First-principles data

We ran optB88-vdW//rev-vdW-DF2 on CHCC_ads on molybdenum (321) (remark: the same calculation in rev-vdW-DF2 missed its lab check) and found that its E_f (vs. CH4(g), H2(g)) is 2.38 eV.

We ran RPBE//rev-vdW-DF2 on SiCl3_ads on ruthenium (0001) (remark: the same calculation in rev-vdW-DF2 missed its lab check) and found that its energy of formation from HCl(g), SiH4(g) and H2(g) is -3.01 eV.

When N_O in a-InGaZnO4 (cooling rate 270 K/ps) (O site coordinated by one Ga (1.83 Å), one Zn (2.02 Å) and two In (2.14, 2.21 Å) in the pristine host, Fermi level at CBM, relative to ½N2 and ½O2) is calculated with HSE06 (remark: a learned potential made the glass; not checked against measurements, and a related check on crystals missed; one site in one model), the E_f (q = +1) is 6.28 eV and the E_f (q = -1) is 3.83 eV.

We ran rev-vdW-DF2 on NH2NH adsorbed on Ir(111) (remark: this method missed its lab check) and found that its E_f (vs. NH3(g), H2(g)) is 0.34 eV.

We ran rev-vdW-DF2 on BBB adsorbed on Rh(111) (remark: this method missed its lab check) and found that its E_f (vs. BH3(g), H2(g)) is -3.88 eV.